Simulation summary

r2SCAN gives interstitial H in zinc-blende AlAs [F-43m] (charge +1, Cs but nearly C3v symmetry, local vibrational mode: the 6th highest of 6, in a phonon gap) a modal KE fraction (Al neighbour, 1.82 Å from defect H) of 0.38, a fraction of the mode's kinetic energy localized on the defect's H atom of 0.21, a fraction of the mode's kinetic energy on a nearby As atom of 0.09, a modal KE fraction (As neighbour, 1.54 Å from defect H) of 0.09 and an angular deviation from ⟨110⟩ of the motion of the hydrogen atom in the defect of 21 degrees.
HSE06 predicts that an O vacancy with added N near the interface of amorphous HfO2 on amorphous InGaZn4O7 (0.9 Å into the amorphous InGaZn4O7 from interface 2) (remark: one site in one model; this method missed its lab check) has a Fermi contact coupling of 14N at the atom carrying the most spin, charge state 0 of 22.6 MHz.
optB88-vdW//rev-vdW-DF2 gives CH₃C(O)CHC(CH₂)O ligand transfer from adsorbed Ru(CH₃C(O)CHC(CH₂)O)(acac) to the Ru(10-11) surface leaving adsorbed Ru(acac) (acac: acetylacetonate) (remark: this method puts whole depositions too far uphill; close to its periodic image, so may depend on the cell's size) a ΔE_rxn (species adsorbed separately) of -0.53 eV.
ωB97M-V//r2SCAN+rVV10 gives the reaction ZrCl2* + F* + SiCl4(g) → ZrCl3* + SiFCl3(g) at a top Zr atom (originally bonded to 6 F) on β-ZrF₄ (-111) surface (A = 1.80 nm² per surface cell) (remark: not checked against measurements; a state may be metastable) an energy of reaction for ligand uptake of -0.04 eV.
r2SCAN + Boltzmann transport with a constant relaxation time predicts that TaPt3 [Pmmn] (r2SCAN structure, axes a < c < b) (remark: this method missed its lab check on Hall coefficients for a constant mean free path; so anisotropic that a polycrystal's value can lie far from the mean) has an ordinary R_H at 295 K (H ∥ a, low-field limit, negative if electron-like) of 8.10 ×10⁻¹⁰ m³/C, an initial slope dρ_H/dB of the ordinary Hall resistivity for B ∥ b at 295 K (negative if electron-like) of 3.54 ×10⁻¹⁰ m³/C, a 295 K low-field ordinary Hall coefficient (B along c, electrons negative, holes positive) of 2.50 ×10⁻¹⁰ m³/C and a direction-averaged ordinary low-field Hall coefficient R_H at 295 K (negative for electrons) of 4.71 ×10⁻¹⁰ m³/C.
one-shot HSE06 on r2SCAN+rVV10 orbitals and geometries gives a free-standing (111) film of 5 cation layers cut from monoclinic (P21/c) Hf0.5Zr0.5O2 (Hf and Zr in alternate planes, with 5 H2O taken up on each face per 49 Å² cell) (remark: this method missed its lab check; some molecules are loosely bound and turn easily; sensitive to the arrangement of H; the k-mesh can miss a band edge) a bulk-referenced IP of the surface with the higher vacuum energy of 6.20 eV and a bulk-referenced IP of the surface with the lower vacuum energy of 6.11 eV.
r2SCAN+rVV10 gives a shorted capacitor of polar (Pca21) Hf0.5Zr0.5O2 (001) between W(110) electrodes (8 cation planes thick, ordered alloy, bcc W strained to fit the film, abrupt single-domain model, polarization counted from cubic fluorite, with Ti in place of all the outermost cations at its top interface, polarized toward the top interface, at the interface that the polarization points away from) (remark: not checked against measurements) an area-normalised count of contacts from film zirconium to electrode tungsten of 13.9 per nm², a minimum distance between Zr in the film and W in the electrode of 2.95 Å and a mean separation of film Zr and electrode W atoms in contact across the interface of 3.42 Å.
PBE0-D3(BJ) gives the gas-phase reaction HfEt(NMe2)3 → Hf(NMe2)3 + Et (remark: not checked against measurements) a BDE_298 of 295.8 kJ/mol and a ΔS of reaction at T = 298 K and p = 1 bar of 181 J/(mol K).